Calculated properties

an S vacancy near the interface of amorphous SiO2 on monolayer MoS2, 1.5 Å into the monolayer MoS2 from interface 1, at a site bonded to 3 Mo; r2SCAN+rVV10 (remark: one site in one model; a broken-symmetry spin state; the same calculation in HSE06 missed its lab check); ε(0/-1) − E_VBM (monolayer MoS2) 1.33 eV